Calculated properties

α-Al2O3 (space group R-3c) was studied in r2SCAN, where its ΔH_f equals -3.31 eV atom⁻¹. Experiment gives Al2O3 (R-3c) a formation enthalpy of -1669.8 kJ/mol, or -3.4613 eV/atom (α, 298 K).